First-principles data

the gas-phase dissociation W(C2H4)(CO)4 → W(C2H4)(CO)3 + CO / r2SCAN-D4//ωB97X-D3(BJ) (remark: not checked against measurements) / BDE at 0 K 2.08 eV
gas-phase dissociation Ru(acac)2(CO) → Ru(acac)2 + CO, acac: acetylacetonato / r2SCAN-D4//ωB97X-D3(BJ) (remark: not checked against measurements) / BDE at 0 K 2.03 eV
gas-phase dissociation SnEtCl3 → SnCl3 + C2H5 / PBE0-D3(BJ)//ωB97X-D3(BJ) (remark: not checked against measurements) / BDE at 0 K 2.65 eV
gas-phase dissociation CuCp(NH3) → Cu(NH3) + Cp / r2SCAN-D4//ωB97X-D3(BJ) (remark: not checked against measurements) / BDE at 0 K 3.16 eV
F atom loss from gaseous PtF5 to form PtF4 / B2GP-PLYP-D3(BJ)//ωB97X-D3(BJ) (remark: not checked against measurements) / BDE at 0 K 1.31 eV
F atom loss from gaseous LaOF to form LaO / CCSD(T)//ωB97X-D3(BJ) (remark: not checked against measurements) / BDE at 0 K 6.04 eV
the gas-phase dissociation ReO3(OH) → ReO2(OH) + O / PBE0-D3(BJ)//ωB97X-D3(BJ) (remark: not checked against measurements) / BDE at 0 K 5.90 eV
the gas-phase dissociation Al(nBu)Cl2 → Al(nBu)Cl + Cl / ωB97M-V//ωB97X-D3(BJ) (remark: not checked against measurements) / BDE at 0 K 5.22 eV
F atom loss from gaseous CoHF2 to form CoHF / B2GP-PLYP-D3(BJ)//ωB97X-D3(BJ) (remark: not checked against measurements; spin-contaminated) / BDE at 0 K 3.33 eV
gas-phase dissociation SnMeI → SnI + CH3 / r2SCAN-D4//ωB97X-D3(BJ) (remark: not checked against measurements) / BDE at 0 K 2.09 eV
Cl atom loss from gaseous ZnCl2(C2H4) to form ZnCl(C2H4) / CCSD(T)//ωB97X-D3(BJ) (remark: not checked against measurements) / BDE at 0 K 4.30 eV
gas-phase dissociation Nb(NtBu)(NEt2)2 → Nb(NEt2)2 + NtBu / r2SCAN-D4//ωB97X-D3(BJ) (remark: not checked against measurements) / BDE at 0 K 5.18 eV
the gas-phase dissociation CrO2HEt → CrO2H + C2H5 / r2SCAN-D4//ωB97X-D3(BJ) (remark: not checked against measurements; the double hybrid and the other functionals disagree) / BDE at 0 K 2.47 eV
the gas-phase dissociation MoCpCl2 → MoCpCl + Cl / ωB97M-V//ωB97X-D3(BJ) (remark: not checked against measurements) / BDE at 0 K 3.90 eV
the gas-phase dissociation Fe(CO)4 → Fe(CO)3 + CO / PBE0-D3(BJ)//ωB97X-D3(BJ) (remark: not checked against measurements; a ground state's spin is unsure) / BDE at 0 K 1.44 eV
H atom loss from gaseous MoH(CO) to form Mo(CO) / PBE0-D3(BJ)//ωB97X-D3(BJ) (remark: not checked against measurements) / BDE at 0 K 2.67 eV
I atom loss from gaseous CH2BrI to form CH2Br / ωB97M-V//ωB97X-D3(BJ) (remark: not checked against measurements) / BDE at 0 K 2.07 eV
F atom loss from gaseous NbF5(CO) to form NbF4(CO) / PBE0-D3(BJ)//ωB97X-D3(BJ) (remark: not checked against measurements) / BDE at 0 K 5.04 eV
Cl atom loss from gaseous SiCl3Br to form SiCl2Br / r2SCAN-D4//ωB97X-D3(BJ) (remark: not checked against measurements) / BDE at 0 K 4.47 eV
gas-phase dissociation YMe3 → YMe2 + CH3 / ωB97M-V//ωB97X-D3(BJ) (remark: not checked against measurements) / BDE at 0 K 2.88 eV
gas-phase dissociation YMe2(OH) → YMe(OH) + CH3 / ωB97M-V//ωB97X-D3(BJ) (remark: not checked against measurements) / BDE at 0 K 2.86 eV
the gas-phase dissociation Rh(CO)(PF3) → Rh(CO) + PF3 / r2SCAN-D4//ωB97X-D3(BJ) (remark: not checked against measurements) / BDE at 0 K 1.83 eV
gas-phase dissociation tBuCHO → (CH3)3CCO + H, parent molecule: 2,2-dimethylpropanal / r2SCAN-D4//ωB97X-D3(BJ) (remark: not checked against measurements) / BDE at 0 K 3.61 eV
the gas-phase dissociation TiCl3(NCO) → TiCl2(NCO) + Cl / B2GP-PLYP-D3(BJ)//ωB97X-D3(BJ) (remark: not checked against measurements) / BDE at 0 K 4.06 eV
gas-phase dissociation Ru(acac)2 → Ru(acac) + acac, acac: acetylacetonato / r2SCAN-D4//ωB97X-D3(BJ) (remark: not checked against measurements; a ground state's spin is unsure) / BDE at 0 K 4.75 eV
gas-phase dissociation RuCpMe(CO) → RuMe(CO) + Cp / B2GP-PLYP-D3(BJ)//ωB97X-D3(BJ) (remark: not checked against measurements) / BDE at 0 K 4.02 eV
gas-phase dissociation SiH2(OMe2) → SiH(OMe2) + H / CCSD(T)//ωB97X-D3(BJ) (remark: not checked against measurements) / BDE at 0 K 3.31 eV
gas-phase dissociation InMe(nPr) → InMe + nPr / CCSD(T)//ωB97X-D3(BJ) (remark: not checked against measurements) / BDE at 0 K 0.90 eV
the gas-phase dissociation HfFCl → HfCl + F / PBE0-D3(BJ)//ωB97X-D3(BJ) (remark: not checked against measurements) / BDE at 0 K 6.75 eV
I atom loss from gaseous GeI2 to form GeI / CCSD(T)//ωB97X-D3(BJ) (remark: not checked against measurements) / BDE at 0 K 2.59 eV
gas-phase dissociation Ti(NH2)3(NMe2) → Ti(NH2)3 + NMe2 / r2SCAN-D4//ωB97X-D3(BJ) (remark: not checked against measurements) / BDE at 0 K 3.19 eV
the gas-phase dissociation Te(OH) → Te + OH / r2SCAN-D4//ωB97X-D3(BJ) (remark: not checked against measurements) / BDE at 0 K 2.61 eV